Mg₂Ta₂Mo₃Si₂N₁₀ [#156] / r²SCAN / net magnetic moment 0.00 μB/atom
NiIrGa₃ [#156], (112̄0) face, nonmagnetic calculation / r²SCAN+rVV10 / surface energy 1.63 J/m2
DyLuCu₂O₄ [#164], (101̄0) face / r²SCAN+rVV10 (remark: 4f levels left out) / semilocal electron affinity 2.38 eV / semilocal ionisation energy 5.14 eV
LiF (lithium fluoride) [#62] / HSE06 / calculated band gap 10.69 eV; vs lab value: LiF (rock salt, Fm-3m): band gap = 13.7 eV (mostly low-temperature values)
Li₂ZnGeSe₂S₂ [#7] / r²SCAN+rVV10 / bulk modulus 43 GPa
TlCuO₂ [#166], (011̄2) face / RPBE (remark: relaxed again to a volume 10% larger than its try's) / adsorption energy of COOH by RPBE -1.41 eV
Sr₇CdO₈ [#225] / r²SCAN / formation energy -2.74 eV/atom
BaCu2O4 [Pnma], (100) surface / r²SCAN+rVV10 / semilocal ionisation energy 5.71 eV / semilocal electron affinity 4.50 eV
Li₇Zn₄GaN₆ [#21], missing N atom / a hydrogen-like model (on r²SCAN's band mass) (remark: a hydrogen-like estimate) / defect's donor level by HSE06, below the conduction-band bottom 0.02 eV
Bi2OSe2 [P4/nmm] / HSE06+D3 / calculated band gap 1.02 eV
Si₃O₆S [#4], (101̄) face / r²SCAN (remark: may be polar) / surface energy 1.53 J/m2
CdSnF₆ [#201] / r²SCAN+rVV10 / formation energy -2.66 eV/atom
Cu₇Sn₆ [#155] / r²SCAN / net magnetic moment 0.00 μB/atom
CePt8 [I4/mmm] / r²SCAN / density 19.13 g/cm³ / energy above competing phases 85 meV/atom / cohesive energy 5.93 eV/atom / states at Fermi level 0.90 per eV per atom
KCuPtS₃ [#63] / r²SCAN / net magnetic moment 0.00 μB/atom
SrPbAl₄O₂(BO₃)₄ [#148] / r²SCAN / density 3.30 g/cm³ / energy above competing phases 44 meV/atom / cohesive energy 6.35 eV/atom